DFT results

r²SCAN+U predicts that HfVO3 (Pnma) has an elastic shear modulus of 72 GPa and an E-modulus of 185 GPa. DFT-r2SCAN gives B$_{2}$FeMnY (#119) (remark: the magnetic order is undecided) a highest magnetic moment on any atom of 2.01 μ_B, a magnetization of 0.00 T, a magnitude of the spin polarization at the Fermi level of 0.00 % and a FM stabilisation energy against the most favourable competing order of -2 meV per magnetic atom. DFT-r2SCAN gives GeNb$_{6}$Ta$_{2}$ (#148) a V/N of 17.7 Å³ per atom. DFT-r2SCAN predicts that HfV6Rh (P1) has a calculated density of 8.48 g/cc, an energy above the convex hull of competing phases of 41 meV per atom, a cohesive energy E$_{c}$ of 5.19 eV atom⁻¹ and a density of states at the Fermi level of 0.91 per eV per atom. DFT-HSE06 predicts that Ba$_{2}$IP (#166) has a calculated minimum direct energy gap of 1.98 eV. r²SCAN+rVV10 predicts that As$_{2}$CdPb$_{2}$ (#166) has a V/N of 26.4 Å³ per atom. DFT-r2SCAN gives Li$_{5}$N (#12) (spin-restricted) a calculated density of 0.98 g/cc, a cohesive energy E$_{c}$ of 2.34 eV atom⁻¹ and a density of states at the Fermi level of 0.11 per eV per atom. r²SCAN+rVV10 predicts that F$_{2}$NReSeY (#2) has a calculated E$_{gap}$ of 1.04 eV.